1. FeIr3 (space group Pm-3m): r²SCAN energy above the convex hull of competing phases 31 meV/atom, total DOS at the Fermi energy 0.93 per eV per atom
2. LaMnSbO (space group P4/nmm): r2SCAN+rVV10 calculated band gap 0.7 eV